DFT results

| compound | case | functional | remark | top of the valence band relative to that in the wurtzite film after aligning at the anion sites [eV] | conduction band minimum relative to that of the wurtzite film, aligned at the anions [eV] |
|---|---|---|---|---|---|
| AlN:Ca,Hf (8.33 and 8.33 cat%, respectively), layered hexagonal structure with the layers fixed flat | epitaxial constraint: wurtzite-phase (0001), biaxial strain -1%, single quasirandom configuration, Al40Ca4Hf4N48 | HSE06 on r²SCAN+rVV10 geometries | not checked against measurements | 0.86 | 0.17 |
| Lu-doped layered hexagonal GaN (33.3% of cation sites, layers held flat) | epitaxial constraint: wurtzite-phase (0001), biaxial strain +2%, single quasirandom configuration, Ga32Lu16N48 | HSE06 on r²SCAN+rVV10 geometries | not checked against measurements | 0.67 | 0.23 |